Computed values

| Crystal | Space group | Case | Theory | Magnetic moment of Mg (in the lowest state) [μB] | Relaxation volume (in the lowest state) [Å³] | Shortest Mg-Si distance (in the lowest state) [Å] | Shortest Mg-Ta distance (in the lowest state) [Å] |
|---|---|---|---|---|---|---|---|
| TaSi2 | P6222 | Mg migration by the interstitial mechanism | r2SCAN meta-GGA | 0.0 | 22.9 | 2.31 | 2.55 |